## rhombohedral ZnCN2 (R-3m)
DFT (PBEsol) results
static permittivity: 16.4

## trigonal Sc2AlF9 (P-3m1), under biaxial strain of -1.6% in the (0001) plane
hybrid DFT (HSE06) results
volume: 14.6 Å³/atom

## trigonal GaB2NP2 (P3m1)
DFT (r2SCAN) results
bulk modulus: 170 GPa

## tetragonal La5Ag (P4/mmm), (110) in-plane biaxial strain of +3%, no out-of-plane cell relaxation
HSE12s results
density of states within about 0.2 eV of the Fermi level: 1.470 states/eV per atom
energy relative to the unstrained cell: 11.83 meV/atom
mean in-plane stress, positive in tension: 1.683 GPa

## hexagonal CsY2TlS4 (P-6m2), constrained to the CsY2TlSe4 lattice
HSE06+BSE results
refractive index at 589 nm with excitons: 2.604

## Mg2Sc3AlO8 (R-3m)
DFT (PBEsol) results
mean electron mass: 1.00 m_e

## Lu4Si3GeO14 (Pm)
r2SCAN+rVV10 results
theoretical band gap: 4.98 eV

## monoclinic RbCuCl2 (C2/m)
optB88-vdW results
volume: 39.8 Å³/atom

## monoclinic MgAuGaSe3 (Cm)
DFT (r2SCAN) results
theoretical band gap: 0.22 eV

## tetragonal Li2BeGeSe4 (I-4)
SCAN0 results
theoretical band gap: 3.74 eV

## cubic CaHfF6 (Fm-3m)
PET-MAD-S 1.6 (machine-learned potential) results
volume: 19.2 Å³/atom

## tetragonal AgInSn2 (P4/mmm), applied [100]–[001] shear of +2.25%
r2SCAN+SOC results
theoretical band gap: 0.00 eV

## K2Li2HfSe4 (C2/m)
PET-OMat-S (machine-learned potential) results
volume: 24.7 Å³/atom

## SrLa2Se4 (Fd-3m)
PBEsol+D3 results
remark: doubtful: it includes the strain energy of another functional's geometry
energy of formation: -1.95 eV/atom

## tetragonal Sc2CuO4 (P4/ncc)
DFT (PBEsol) results
remark: not the ground state
net moment: 0.14 μB/atom

## orthorhombic As2Te5 (Fdd2)
DFT (PBEsol) results
lattice constant a: 11.63 Å
lattice constant b: 25.54 Å
lattice constant c: 6.993 Å
density: 5.036 g/cm³
mean distance to the nearest neighbour: 2.650 Å